{"formula": "Gd10Lu3Sc3O24", "sg": "R3", "xc": "DFT-r2SCAN", "mass density [g/cm3]": 7.43, "ΔE vs. competing phases [meV/atom]": 31, "atomization energy per atom [eV/atom]": 7.08}
{"formula": "Ba2PaSb3", "sg": "C2/m", "xc": "r2SCAN+rVV10", "mass density [g/cm3]": 6.37, "ΔE vs. competing phases [meV/atom]": -16, "atomization energy per atom [eV/atom]": 4.35}
{"formula": "RbSc2Hf4B10O2", "sg": "P3m1", "xc": "DFT-r2SCAN", "mass density [g/cm3]": 8.27, "ΔE vs. competing phases [meV/atom]": 99, "atomization energy per atom [eV/atom]": 6.72, "electronic density of states at the Fermi level N(E_F) [per eV per atom]": 0.17}
{"formula": "La2B8O15", "sg": "P2/c", "xc": "DFT-r2SCAN", "mass density [g/cm3]": 4.62, "ΔE vs. competing phases [meV/atom]": 10, "atomization energy per atom [eV/atom]": 6.90}
{"formula": "CsNi2Te3", "sg": "R-3m", "xc": "r2SCAN+rVV10", "mass density [g/cm3]": 5.92, "ΔE vs. competing phases [meV/atom]": 33, "atomization energy per atom [eV/atom]": 3.49}
{"formula": "trigonal Cr2WO6", "sg": "P-31m", "xc": "DFT-r2SCAN", "mass density [g/cm3]": 7.13, "ΔE vs. competing phases [meV/atom]": 23, "atomization energy per atom [eV/atom]": 5.93, "measured": "Cr2WO6 (P42/mnm): density 6680 kg/m³"}
{"formula": "tetragonal Hf14Os20CuGa11", "sg": "I-4", "case": "treated as non-magnetic", "xc": "DFT-r2SCAN", "mass density [g/cm3]": 16.12, "atomization energy per atom [eV/atom]": 6.72}
{"formula": "PrNiSn3", "sg": "Cmmm", "xc": "DFT-r2SCAN", "mass density [g/cm3]": 7.70, "ΔE vs. competing phases [meV/atom]": -32, "electronic density of states at the Fermi level N(E_F) [per eV per atom]": 0.28}
{"formula": "rhombohedral Sc5Pd4Pt5ZnSn4", "sg": "R3m", "xc": "DFT-r2SCAN", "mass density [g/cm3]": 10.58, "ΔE vs. competing phases [meV/atom]": 52, "atomization energy per atom [eV/atom]": 5.11, "electronic density of states at the Fermi level N(E_F) [per eV per atom]": 0.40}
{"formula": "trigonal CaMgW2N4", "sg": "P-3m1", "xc": "r2SCAN+rVV10", "mass density [g/cm3]": 9.78, "ΔE vs. competing phases [meV/atom]": 12, "atomization energy per atom [eV/atom]": 6.14}
{"formula": "Mg8Hg7TcTe16", "sg": "R3m", "xc": "r2SCAN+rVV10", "mass density [g/cm3]": 5.72, "ΔE vs. competing phases [meV/atom]": 82, "atomization energy per atom [eV/atom]": 2.60}
{"formula": "WNiP", "sg": "P-62m", "xc": "DFT-r2SCAN", "mass density [g/cm3]": 12.46, "ΔE vs. competing phases [meV/atom]": 54, "atomization energy per atom [eV/atom]": 5.68, "electronic density of states at the Fermi level N(E_F) [per eV per atom]": 0.80}
{"formula": "spinel CuCr2Se4", "xc": "DFT-r2SCAN", "mass density [g/cm3]": 5.75, "ΔE vs. competing phases [meV/atom]": -39, "atomization energy per atom [eV/atom]": 3.71, "electronic density of states at the Fermi level N(E_F) [per eV per atom]": 0.34, "measured": "density 5.818 g/cm³ (spinel, ceramic, X-ray density)"}
{"formula": "shandite-type Ni3Sn2S2", "sg": "R-3m", "xc": "DFT-r2SCAN", "mass density [g/cm3]": 6.93, "ΔE vs. competing phases [meV/atom]": 0, "electronic density of states at the Fermi level N(E_F) [per eV per atom]": 0.40, "measured": "density 6.97 g/cm³ (rhombohedral, calculated from X-ray cell)"}
{"formula": "orthorhombic dicalcium ruthenate (Ca2RuO4)", "sg": "Pbca", "xc": "DFT-r2SCAN", "mass density [g/cm3]": 4.56, "ΔE vs. competing phases [meV/atom]": 21, "atomization energy per atom [eV/atom]": 5.50}
{"formula": "TiVB2C", "sg": "R-3m", "xc": "DFT (LDA)", "mass density [g/cm3]": 5.29, "ΔE vs. competing phases [meV/atom]": 37, "electronic density of states at the Fermi level N(E_F) [per eV per atom]": 0.29}
{"formula": "monoclinic Ru3BiSb5", "sg": "P2_1", "xc": "r2SCAN+rVV10", "mass density [g/cm3]": 9.54, "ΔE vs. competing phases [meV/atom]": 14, "atomization energy per atom [eV/atom]": 4.30}
{"formula": "tetragonal La6Zn2O6Te2Se3", "sg": "I-4m2", "xc": "DFT-r2SCAN", "mass density [g/cm3]": 6.20, "ΔE vs. competing phases [meV/atom]": 4, "atomization energy per atom [eV/atom]": 5.74}
{"formula": "trigonal Ba4Ta2S9", "sg": "P321", "xc": "DFT-r2SCAN", "mass density [g/cm3]": 4.77, "ΔE vs. competing phases [meV/atom]": -16, "atomization energy per atom [eV/atom]": 5.29}
{"formula": "CuMo6Te8", "sg": "P-1", "xc": "DFT-r2SCAN", "mass density [g/cm3]": 7.44, "atomization energy per atom [eV/atom]": 3.94, "electronic density of states at the Fermi level N(E_F) [per eV per atom]": 0.456}
{"formula": "triclinic NiFe5O9", "sg": "P-1", "xc": "r2SCAN+U", "mass density [g/cm3]": 5.32, "ΔE vs. competing phases [meV/atom]": 52}
{"formula": "tetragonal Mn4N3", "sg": "I4/mmm", "xc": "DFT-r2SCAN", "mass density [g/cm3]": 6.14, "ΔE vs. competing phases [meV/atom]": 27, "atomization energy per atom [eV/atom]": 4.46, "electronic density of states at the Fermi level N(E_F) [per eV per atom]": 0.34}
{"formula": "tetragonal ScGeS", "sg": "P4/nmm", "xc": "DFT-r2SCAN", "mass density [g/cm3]": 4.56, "ΔE vs. competing phases [meV/atom]": 138, "atomization energy per atom [eV/atom]": 4.94, "electronic density of states at the Fermi level N(E_F) [per eV per atom]": 0.32}
{"formula": "Sn2AsTe", "sg": "R-3m", "xc": "r2SCAN+rVV10", "mass density [g/cm3]": 6.35, "atomization energy per atom [eV/atom]": 3.21, "electronic density of states at the Fermi level N(E_F) [per eV per atom]": 0.368}
{"formula": "tetragonal Sr4NiFeGe2O12", "sg": "P4/mmm", "xc": "DFT-r2SCAN", "mass density [g/cm3]": 6.06, "ΔE vs. competing phases [meV/atom]": 83, "atomization energy per atom [eV/atom]": 5.15, "electronic density of states at the Fermi level N(E_F) [per eV per atom]": 0.12}
{"formula": "hexagonal Mg2SeS", "sg": "P6_3/mmc", "xc": "DFT-r2SCAN", "mass density [g/cm3]": 3.50, "ΔE vs. competing phases [meV/atom]": 23, "atomization energy per atom [eV/atom]": 3.78}
{"formula": "rhombohedral RbVF6", "sg": "R-3", "xc": "DFT-r2SCAN", "mass density [g/cm3]": 3.44, "ΔE vs. competing phases [meV/atom]": -168, "atomization energy per atom [eV/atom]": 4.42}
{"formula": "tetragonal Li2MnHfO4", "sg": "I-4m2", "xc": "r2SCAN+U", "mass density [g/cm3]": 6.21, "ΔE vs. competing phases [meV/atom]": 21}
{"formula": "trigonal KNa2Zr5Ni4Cu2Sn6", "sg": "P3m1", "xc": "DFT-r2SCAN", "mass density [g/cm3]": 5.70, "ΔE vs. competing phases [meV/atom]": 53, "atomization energy per atom [eV/atom]": 4.39, "electronic density of states at the Fermi level N(E_F) [per eV per atom]": 0.15}
{"formula": "orthorhombic zirconium cobalt trihydride (ZrCoH3)", "sg": "Cmcm", "xc": "DFT-r2SCAN", "mass density [g/cm3]": 6.37, "ΔE vs. competing phases [meV/atom]": -62, "atomization energy per atom [eV/atom]": 3.93, "electronic density of states at the Fermi level N(E_F) [per eV per atom]": 0.20, "measured": "density 6.5 g/cm³"}
{"formula": "Ni5PdBe4Zn3", "sg": "I4mm", "xc": "DFT-r2SCAN", "mass density [g/cm3]": 7.79, "ΔE vs. competing phases [meV/atom]": 69, "atomization energy per atom [eV/atom]": 3.97, "electronic density of states at the Fermi level N(E_F) [per eV per atom]": 0.37}
{"formula": "trigonal In7Te8Cl5", "sg": "P321", "xc": "r2SCAN+rVV10", "mass density [g/cm3]": 4.26, "ΔE vs. competing phases [meV/atom]": 132, "atomization energy per atom [eV/atom]": 2.89}